Calculated properties

When Cd_Ga in Ti₂GaN [#194] (1 of 8 replaced) is calculated with r²SCAN, the near-Fermi-level density of states (DOS, window half-width ≈ 0.4 eV) is 0.423 states/eV per atom.